DFT results

D022 VNi3; HSE06; softest optical mode frequency at q = 0 (negative if unstable) 199.4 cm⁻¹
tetragonal Cs2BaSrBi2 (P-4m2, #115); r2SCAN+rVV10; mixing energy relative to CsSrBi and CsBaBi in the P4/nmm structure 8.132 meV per atom
trigonal RbLiZrF6 (P312, #149); HSE06 (remark: doubtful); electron effective mass 5.56 mₑ
monoclinic Cu2ZnSiS2Te2 (C2, #5), -1.5% biaxial strain in the (001) plane; PET-MAD-S 1.6 (machine-learned potential) (remark: without LO-TO splitting); maximum zone-center phonon frequency (no LO-TO splitting) 457 cm⁻¹
tetragonal SrAuBi (I4_1md, #109); HISS; calculated bandgap 0.0 eV
tetragonal diplatinum silicide (I4/mmm, #139), -1.2% biaxial strain in the (100) plane; PBEsol; electronic DOS in a window of about ±0.2 eV centered on the Fermi energy 0.263 states/eV per atom; mean Fermi speed 9.827 10⁵ m/s; total energy per atom referenced to zero strain 3.663 meV per atom; average in-plane stress (tensile positive) -3.059 GPa
tetragonal VGaCo2 (P4/mmm, #123); HSE06; net magnetization 0.6 μ_B/atom [experiment: VGaCo2 (Fm-3m): saturation moment per atom 0.487 μB (at 4.2 or 5 K)]
monoclinic Na3Au3H4F2 (Cm, #8); vdW-DF2; calculated lowest direct bandgap 2.837 eV
hexagonal Zr3Ti3Al2Si (P-62m, #189), on the lattice of Zr3Ti3Sn2Si; r2SCAN+SOC; electronic DOS in a window of about ±0.2 eV centered on the Fermi energy 1.050 states/eV per atom
tetragonal SrZn2P (I-4m2, #119); SCAN+rVV10 (remark: doubtful: it includes the strain energy of another functional's geometry); formation energy per atom -0.5 eV/atom
BeCdO2 (I-42d), at 4.5 GPa; HSE06; calculated lowest direct bandgap 3.082 eV
monoclinic Rb2InLaS4 (P2/m, #10); SevenNet-l3i5 (machine-learned potential); average volume per atom 29 Å3/atom